Calculated properties

crystal, space group, system, method, remark, result
indium gallium magnesium oxide InGaMgO4, No. 160, -, PET-MAD-S 1.6 (machine-learned potential), without LO-TO splitting, highest Γ-point phonon frequency 668 cm^-1
intermetallic WRu2Co, No. 123, -, PBEsol, -, θD from elastic constants 494.5 K
intermetallic PdPtNi8, No. 83, -, LDA, doubtful: it includes the strain energy of another functional's geometry, ΔEf 0.0 eV/atom
tantalum niobium boride Ta2NbB4, No. 71, -, r²SCAN+SOC, -, electronic DOS in a window of about ±0.2 eV centered on the Fermi energy 0.265 states/eV per atom
Pt2Cu5Ni, I4/mmm, -1% biaxial strain in the (100) plane, EAM (force field), -, lowest zone-center optical phonon frequency (negative if imaginary) 65.67 cm^-1
In4NP2As, No. 38, -, PET-OMAD-S (machine-learned potential), -, ΔEf 0.0 eV/atom
scheelite NbLuO4, No. 88, -, LDA, -, hole effective mass (harmonic mean over directions) 1.956 mₑ
intermetallic ScV3Ru4, No. 123, -, AM05, -, electronic DOS in a window of about ±0.2 eV centered on the Fermi energy 1.138 states/eV per atom
CSi11, P3m1, -, HSE06, doubtful: it includes the strain energy of another functional's geometry, ΔEf 0.2 eV/atom
yttrium zirconium oxide Y3ZrO, No. 221, -, r²SCAN, -, lattice constant a 4.844 Å; ρ 5.463 g/cm³; mean nearest-neighbor separation 2.623 Å
scandium ruthenium cobalt phosphide ScRuCoP2, No. 119, -, PET-OMat-S (machine-learned potential), -, lowest zone-center optical phonon frequency (negative if imaginary) 123.7 cm^-1
VTl2F4, I4/mmm, +1.6% biaxial strain in the (001) plane, HISS, -, volume per atom 18 Å³/atom